Calculations on a Si dangling bond (backed by three Si) near the interface of HfO2 on Si(001) (0.7 Å into the Si from interface 2, the lower (001) face of Si against HfO2, total charge 0, reaction: among the atoms of Si-H + HCl, a step that breaks Si-H, O-H and Hf-Cl and forms Si-Cl, Hf-Cl, Hf-H and H-H) with HISS + transition-state theory with a kT/h prefactor (remark: one path at one site in one model; a more direct path may be much lower; not checked against measurements) yield a log10 k_f (k_f in s⁻¹, ZPE-corrected) at 125 °C of -7.0, a log10 k_f (k_f in s⁻¹, ZPE-corrected) at 400 °C of 1.4, a log10(k_rev/s⁻¹) with zero-point energy correction at 125 °C of -9.1 and a log10(k_rev/s⁻¹) with zero-point energy correction at 400 °C of 0.1. With DFT-HSE06, we obtain for the F-Ti pair (F_i–Ti_Zr) in m-zirconia (charge -2, spin 1/2, about C1 symmetry, nucleus: O with 2 Zr at 2.04 to 2.07 Å, 1 Ti at 2.13 Å and 1 F at 2.30 Å, 2.13 Å from the atom with the most spin) a ¹⁷O isotropic hyperfine coupling constant of 1.66 MHz, a ¹⁷O dipolar hyperfine coupling T (A∥ = a_iso + 2T) of -1.82 MHz, a ¹⁷O C_Q of 2.58 MHz, a nuclear quadrupole coupling asymmetry η of 0.21 and a Voronoi spin population of the atom of 0.013 electrons. Calculations on Cu replacing Al at the θ-CuAl2(001)/WC-type TaN(0001) coincidence interface (Al-terminated CuAl2, N-terminated TaN) (substituting on the most open Al site, one antisite atom per 1.08 nm², matched at 3:15 surface cells, rotated by 15°, TaN strained by 0.1% and -3.7%) with DFT-r2SCAN (remark: not checked against measurements; an idealized interface, with no sites tried inside the TaN) yield an energy of the segregated solute minus that of the solute on a substitutional site in bulk CuAl2 of -0.45 eV. Calculations on the 60 In atoms in amorphous In-Zn oxide (In:Zn = 5:1) (defect-free, quenched sample 6) with r2SCAN with semicore states (remark: such values missed their lab check, which had only other elements; a learned potential made the glass) yield a site-averaged absolute value of C_Q for ¹¹⁵In (all In sites) of 227 MHz, a mean indium-115 quadrupolar coupling magnitude C_Q for the 29 atoms with 5 oxygen nearest neighbours of 233 MHz and a mean indium-115 quadrupolar coupling magnitude C_Q for the 29 atoms with 6 oxygen nearest neighbours of 219 MHz. With r2SCAN+rVV10, we obtain for antipolar orthorhombic (Pbca) ZrO2 with Y on 3.12% of the cation sites, Gd on 3.12% of the cation sites and compensating vacancies on 1.56% of the O sites (stress-free, one quasi-random Zr30YGdO63 cell) an effective coordination number of yttrium of 6.8, a mean Y bond length of 2.269 Å, an effective coordination number of zirconium of 6.7, a mean Zr bond length of 2.147 Å, an effective coordination number of gadolinium of 6.0 and a mean Gd bond length of 2.289 Å. With RPBE//rev-vdW-DF2, we obtain for chd adsorbed on Mo/Si-terminated tetragonal MoSi2(110) (chd: 1,3-cyclohexadiene) (remark: the same calculation in rev-vdW-DF2 missed its lab check) a chemisorption or physisorption energy (negative if bound) of -0.37 eV and a ΔE_f [CH4(g)/H2(g) reference] of 6.89 eV. Calculations on a Zn atom (bonded to 4 O; 3.27 Å from the defect) at interstitial H (charge +1; as a hydroxyl; nearest metals Zn at 2.3 Å, Zn at 2.4 Å, In at 2.6 Å, In at 2.8 Å and In at 2.9 Å) in amorphous In-Zn oxide (In:Zn = 1:3) with LAK on r2SCAN geometries (remark: such values missed their lab check; a learned potential made the glass) yield an electric quadrupole interaction constant C_Q(⁶⁷Zn) of 13.4 MHz. With RPBE//r2SCAN+rVV10, we obtain for the reaction GaCH3* → Ga* + CH3* (decomposition of an adsorbed fragment; the group's CH3 moves to a surface Ge atom that is three or more bonds from its site) bridging neighbouring atoms of two dimers in one row (Ge and Ge) on otherwise clean Ge(001)-2×1 (2.56 nm² cell) (remark: not checked against measurements) an energy change of the reaction of -0.32 eV and an E_rxn to the product, at the best site located of -0.71 eV. Calculations on the recoil ejection of Si from the surface of fully OH-terminated Si(111) surface (kick along the outward normal to the Si atom, which has 4 Si-Si bonds to the surface and lies 2.92 Å below the highest atom, 1.15 nm² cell at 0 K) with r2SCAN+rVV10 on r2SCAN geometries (remark: the same calculation in r2SCAN missed its lab check on differences between elements' cohesive energies) yield an E_removal (neutral Si to infinite separation, unrelaxed) of 9.16 eV. Calculations on the Si-Be pair (Si_Al–Be_Al) in aluminum arsenide (AlAs) (charge 0, atom: As with 1 Be at 2.35 Å, 1 Si at 2.38 Å and 2 Al at 2.49 Å, 2.4 Å from the defect) with DFT-r2SCAN yield a ground-state partial charge on arsenic from Bader analysis of -1.59 e and an As Bader charge variation ΔQ with respect to the perfect lattice of 0.40 e. Calculations on HF-induced splitting of Cd(OH)(H2O)2-SeH (CdSe model cluster) at its Cd–Se bond under aqueous conditions (3 further explicit waters, etchant at 1 mol/L, a path on which the metal first binds the new group) with LC-ωPBE-D3(BJ)/SMD//B3LYP-D4 (remark: this method missed its lab check; the metal has fewer neighbors than in many solids, so may react far more easily than its film; the metal may hold too few waters; ωB97M-V's barriers on metals are below measured ones) yield a free energy of activation ΔG_act (25 °C, max. rise from reactants or any prior minimum) of 65.2 kJ mol⁻¹ and a log10 of the Eyring rate constant per bond (s⁻¹) at 25 °C and 1 M etchant of 1.4. Calculations on the transition state of the gas-phase abstraction Ru(cod)(CO)3 + O → Ru(cyclo[CH2CH2CHCHCH2CHCHCH])(CO)3 + OH (triplet path; cod: 1,5-cyclooctadiene) with ωB97X-D3(BJ) yield a magnitude of the imaginary wavenumber of 1860 cm-1, an internuclear distance R(Ru–O) of the additional bond between the two reactant fragments of 2.04 Å, a bond order (Mayer) of the additional Ru···O bonding interaction between the reactants of 0.73, an overall charge on the first reactant's atoms by Hirshfeld (stockholder) partitioning of 0.36 e and an α minus β electron population on the first reactant's atoms of 1.39. With DD-PBE0 on HSE06 geometries, we obtain for Y-site Bi (Bi_Y) in cubic yttrium oxide (charge -3, spin 1/2, on the Y site with 6 O at a mean 2.28 Å, about C1 symmetry, nucleus: O with 3 Y at 2.14 to 2.26 Å, 3.26 Å from the atom with the most spin) (remark: this charge is never the stable one) a ¹⁷O isotropic hyperfine coupling constant of -9.41 MHz, a ¹⁷O dipolar hyperfine coupling T (A∥ = a_iso + 2T) of -1.94 MHz, a ¹⁷O C_Q of -1.15 MHz and a Voronoi spin population of the atom of 0.019 electrons. Calculations on Ni(EtCp)2 adsorbed on Al/Ni-terminated NiAl(110) precovered with 1.8 CH3CH(CH2)CH3 per nm² (1.64 nm² cell) with rev-vdW-DF2 (remark: this method missed its lab check on clean surfaces) yield a chemisorption or physisorption energy (negative if bound) of -1.20 eV. Calculations on H_i defect in amorphous Sn-Zn oxide, cation ratio Sn:Zn = 1:1 (mean over sites) with HSE06 (relaxed in HSE06) (remark: a learned potential made the glass; probably too shallow; leaves out levels buried in the valence band, so may be too shallow) yield an E_KS(H, occupied) − E_C at charge state -1 of -1.91 eV. Calculations on an O atom (bonded to 3 Ga; 2.99 Å from the defect) (the lower in shift of 2 such) at interstitial H (charge -1; as H on metal; nearest metals Ga at 1.6 Å, Zn at 1.9 Å, Ga at 3.0 Å, Ga at 3.2 Å and Ga at 3.2 Å) in amorphous Ga-Zn oxide (Ga:Zn = 5:1) with DFT-r2SCAN (remark: not checked against measurements; a learned potential made the glass; usually not the lowest form at this charge; without the cell's charged background, about 0.2 eV higher per unit of positive charge; with the core hole its sign may differ) yield an O 1s binding energy shift in the initial-state approximation, relative to the O mean in the pristine film of -0.38 eV and an O 1s BE shift (initial state only, same atom, defective minus pristine) of -0.06 eV.